At the PBEsol level, Ni$_{4}$PtZr in #216 (remark: without LO-TO splitting) shows a highest-frequency Γ mode without LO–TO splitting of 387 cm-1.
At the PBEsol level, CuAgNa$_{2}$Se$_{2}$ in #187 (remark: without LO-TO splitting) shows a highest-frequency Γ mode without LO–TO splitting of 211 cm-1.
According to LDA, CdBaOSe in #186 (biaxial ε$_{∥}$ = +1.5%, (0001) plane) has an E$_{strained}$ − E$_{unstrained}$ of 3.485 meV/atom and a ⟨σ$_{∥}$⟩ (tension positive) of 1.567 GPa.
At the MACE-MPA-0 (machine-learned potential) level, IrV$_{3}$Zr$_{2}$ in #166 shows a lowest ω$_{opt}$(Γ) (< 0 if imaginary) of 72.36 cm-1.
At the HISS level, GaRhSr in #129 (biaxial ε$_{∥}$ = +0.75%, (001) plane) (remark: without LO-TO splitting) shows a highest-frequency Γ mode without LO–TO splitting of 234 cm-1.
At the SOGGA level, Sn$_{2}$CaAs in #123 shows an E$_{form}$ of -0.48 eV/atom.
According to LDA, scheelite-type CaMoO4 in I41/a has an effective mass of electrons of 2.61 mₑ.
According to r2SCAN+rVV10, PbFe$_{3}$Ge$_{2}$ in #187 has an E$_{form}$ of 0.16 eV/atom.
At the LDA level, WTaN$_{2}$ in #36 shows an electronic density of states near the Fermi level (within about 0.2 eV) of 0.407 states/eV per atom.
At the SevenNet-0 (machine-learned potential) level, IrPS in #198 (uniaxial strain ∥ [001]: +1.2%) shows an E$_{strained}$ − E$_{unstrained}$ of 1.023 meV/atom and a uniaxial tensile stress (negative in compression) of 1.771 GPa.
According to r2SCAN, NbTaCa$_{4}$N$_{6}$ in #5 has a theoretical density of 4.673 g/cm^3, an average nearest-neighbor distance of 2.102 Å, a lattice parameter along the a axis of 10.33 Å, a b of 6.730 Å, a length of lattice vector c of 5.933 Å and a β angle of the conventional unit cell of 116.8 deg.
According to PET-MAD-S 1.6 (machine-learned potential), AlB4N3P2 in Imm2 has an E$_{form}$ of -0.35 eV/atom.
At the WC level, GaCuPdIr in #216 (biaxial ε$_{∥}$ = -1%, (001) plane) shows an electronic density of states near the Fermi level (within about 0.2 eV) of 0.352 states/eV per atom and a mean Fermi velocity ⟨v$_{F}$⟩ of 5.653 10⁵ m/s.
At the PET-OMat-S (machine-learned potential) level, Nb6Pt3Cu2Ni in C2/m shows an E$_{form}$ of -0.32 eV/atom.
According to GW (G₀W₀@r2SCAN), Al$_{5}$GaPAs$_{5}$ in #156 (biaxial ε$_{∥}$ = -2.4%, (0001) plane) has a theoretical VBM–CBM gap of 1.99 eV.
At the rMS-RPBEl level, BiInScO$_{2}$ in #107 shows a volume of 18.8 A^3/atom.
According to HSE06, MoPd3 in Pmmn has an E$_{form}$ of -0.08 eV/atom.
At the MACE-MPA-0 (machine-learned potential) level, Sc$_{2}$C in #141 shows an E$_{form}$ of -0.47 eV/atom.
According to OFR2, Co$_{2}$YGeAs in #42 has a theoretical VBM–CBM gap of 0.00 eV.
According to RPA@r2SCAN, In$_{2}$Ba$_{2}$O$_{5}$ in #121 has an E$_{form}$ of -2.28 eV/atom.
At the MACE-MPA-0 (machine-learned potential) level, BeHg$_{5}$Se$_{2}$Te$_{4}$ in #156 (remark: without LO-TO splitting) shows a highest-frequency Γ mode without LO–TO splitting of 438 cm-1.
In experiments on SeO2 (tetragonal, P42/mbc), the formation enthalpy is -225.4 kJ/mol (298.15 K). At the rVV10 level, SeO$_{2}$ in #19 shows an E$_{form}$ of -0.77 eV/atom.
According to HSE06, IrRu$_{2}$ in #187 has a theoretical VBM–CBM gap of 0.00 eV.
At the PET-OMAD-S (machine-learned potential) level, Hf$_{5}$Ta$_{2}$ in #139 shows a volume of 20.5 A^3/atom.
According to r2SCAN, PtZrGe$_{2}$ in #129 has a theoretical VBM–CBM gap of 0.00 eV.
According to SCAN, Au$_{2}$Pt$_{2}$Mo in #164 (uniaxial strain ∥ [1$\bar{1}$00]: +1%) has an electronic density of states near the Fermi level (within about 0.2 eV) of 0.800 states/eV per atom.
According to LDA, AlZnCuY in #160 (at the lattice parameters of CaCuZnAl) has an electronic density of states near the Fermi level (within about 0.2 eV) of 0.557 states/eV per atom and a mean Fermi velocity ⟨v$_{F}$⟩ of 4.876 10⁵ m/s.
According to r2SCAN+D3(BJ), Sn2TiSe4Te2 in C2/m (at 1.5 GPa) has a lowest ω$_{opt}$(Γ) (< 0 if imaginary) of 28.88 cm-1.
According to HSE06, AcCsTeSe in #160 has a theoretical VBM–CBM gap of 2.76 eV.
According to HSE06, AgPd$_{2}$Lu in #123 has a volume of 17.5 A^3/atom.
According to r2SCAN, Ru$_{3}$Nb$_{2}$Mg in #123 has a volume of 15.7 A^3/atom.
At the MACE-MPA-0 (machine-learned potential) level, NbLa$_{2}$LiO$_{6}$ in #146 shows a lowest ω$_{opt}$(Γ) (< 0 if imaginary) of 92.27 cm-1.